Formula	Space group	Functional	Lowest optical phonon frequency at Γ (imaginary shown as negative) [cm⁻¹]
Cr1 Mo1 Ti1	Imma, No. 74	HSE	176.4